First-principles data

At the r²SCAN+rVV10 level, InHoS2 (space group R-3m) shows a rigidity modulus of 28 GPa and an E-modulus of 71 GPa. According to r²SCAN, KZr3P2S2 (space group R-3m) has a rigidity modulus of 49.6 GPa and an E-modulus of 125 GPa. At the r²SCAN level, Cu2AgO4 (space group C2/m) shows a rigidity modulus of 27 GPa and an E-modulus of 76 GPa. At the PBEsol level, V4SiSb2 (space group I4/mcm) shows a rigidity modulus of 86 GPa and an E-modulus of 212 GPa. At the PBEsol level, Th3As2Se (space group Immm) shows a rigidity modulus of 42 GPa and an E-modulus of 112 GPa. At the r²SCAN+rVV10 level, CdCa4O5 (space group I4/m) shows a rigidity modulus of 77 GPa and an E-modulus of 191 GPa. At the r²SCAN level, TaLi2CsSi4O12 (space group C2) shows a rigidity modulus of 44 GPa and an E-modulus of 107 GPa. According to r²SCAN+rVV10, Sn16Cd7MoMg8As32 (space group P-4) has a rigidity modulus of 24 GPa and an E-modulus of 64 GPa. According to r²SCAN, FeCaSiO5 (space group C2/c) has a rigidity modulus of 56 GPa and an E-modulus of 147 GPa. At the r²SCAN level, HgMo3Nb3 (space group P4/nmm) shows a rigidity modulus of 46 GPa and an E-modulus of 126 GPa. According to r²SCAN, MnP-type RhGe has a rigidity modulus of 62 GPa and an E-modulus of 165 GPa. At the r²SCAN+rVV10 level, Be2BaAs2 (space group I4/mmm) shows a rigidity modulus of 44 GPa and an E-modulus of 108 GPa. At the r²SCAN+rVV10 level, Hf2InGeTe2 (space group P-4m2) shows a rigidity modulus of 68 GPa and an E-modulus of 166 GPa. According to r²SCAN, L21 Co2ScSi has a rigidity modulus of 100 GPa and an E-modulus of 250 GPa. According to r²SCAN+rVV10, TiSe5 (space group Cmcm) has a rigidity modulus of 16 GPa and an E-modulus of 42 GPa. According to r²SCAN, ReLiO3 (space group Pccn) has a rigidity modulus of 135 GPa and an E-modulus of 330 GPa.